DFT results

1. HfC in contact with O-terminated diamond(001): r²SCAN interface energy E_int -0.60 J/m2
2. rhombohedral NaYS2(0001)/trigonal Ag2BaS2(0001) heterojunction: r2SCAN+rVV10 with HSE06 band edges valence-band offset (NaYS2 minus Ag2BaS2) -1.04 eV, conduction-band offset (NaYS2 minus Ag2BaS2) 0.15 eV